1. Al4CuCo2Ru in C2/m, Ir_Co center, 1/8 substitution: DFT-r2SCAN DOS near EF (about ±0.4 eV) 0.343 states/eV per atom
2. Sn4Pd3 in C2/m: DFT-r2SCAN atomic volume 21.2 A^3/atom